First-principles data

| Crystal | Symmetry | System | experimental value | Method | Remark | Result |
|---|---|---|---|---|---|---|
| TaWTi₂N₄ | P3m1, #156 | ε_[0001] = +0.8%, uniaxial | - | CHGNet 0.3.0 (machine-learned potential) | - | strain energy 0.708 meV per atom; uniaxial stress (tension positive) 2.814 GPa |
| WRh₃ | P6₃/mmc, #194 | (0001) in-plane biaxial strain of +2%, no out-of-plane cell relaxation | - | SevenNet-l3i5 (machine-learned potential) | - | strain energy 20.64 meV per atom; average in-plane normal stress (+ tensile, − compressive) 10.81 GPa |
| VCo₂Ge | Fm3̄m, #225 | under 4 GPa | - | SevenNet-0 (machine-learned potential) | - | average volume per atom 11.9 Å³/atom |
| MgIn₂HfO₆ | P3̄m1, #164 | ε_[112̄0] = +2.25%, uniaxial | - | r2SCAN meta-GGA | - | average volume per atom 12.8 Å³/atom |
| PtPdNi₂Si₄ | Pm, #6 | (010) in-plane biaxial strain of +2.4%, no out-of-plane cell relaxation | - | DFT (PBEsol) | - | calculated electronic band gap 0.00 eV |
| In₂SbAs | P3m1, #156 | - | - | r2SCAN meta-GGA | - | average volume per atom 31.6 Å³/atom |
| Lu₂S₃ | R3̄c, #167 | - | - | optB88-vdW | - | average electron effective mass 0.87 mₑ |
| GeSi₃O₈ | C2/m, #12 | - | - | r2SCAN meta-GGA | - | average volume per atom 8.2 Å³/atom |
| rutile HfO₂ | P4₂/mnm, #136 | - | HfO2 (phase not stated): Poisson's ratio = 0.25 (bulk value) | DFT (PBE) | doubtful | Poisson's ratio (Hill) 0.289; polycrystalline P-wave velocity 6.196 km s⁻¹ |
| MoS₂ | - | freestanding sheet, -0.8% in-plane uniaxial strain perpendicular to the shortest lattice vector | - | non-SCC DFTB+LJ (tight binding) | - | lowest zone-center optical phonon frequency (negative if imaginary) 479.0 1/cm |
| In₂GaN₂As | P3m1, #156 | - | - | PBE+D3(BJ) | - | formation energy 0.03 eV per atom |
| AsSbNP | P3m1, #156 | - | - | PBE+D3(BJ) | - | average volume per atom 20.2 Å³/atom |